Simulation summary

Compound & Symmetry & Method & Nearest neighbours (Ag–S) [Å] & Nearest neighbours (U–S) [Å] & Nearest neighbours (Er–S) [Å] \\
\hline
ErAgUS4 & Imma & r2SCAN+rVV10 & 2.56 & 2.69 & 2.70 \\